crystal & symmetry & system & theory & four-phonon contribution to the total scattering rate of heat-carrying phonons at 300 K (BTE, r2SCAN+U) [%] & thermal-conductivity-weighted median phonon mean free path Λ_50 at 300 K (Boltzmann transport, r2SCAN with Hubbard U) [nm] \\
\hline
α-VO(SO4) & P4/n & temperature: 300 & r2SCAN+U & 9.4 & 31.0 \\